Q: What does HSE06 give for the (101) MgCdSi$_{2}$P$_{4}$ surface (I$\bar{4}$) (outermost layer a half layer of Cd, subsurface P, from the bulk band edges)?
A: The electron affinity (EA) is 3.90 eV.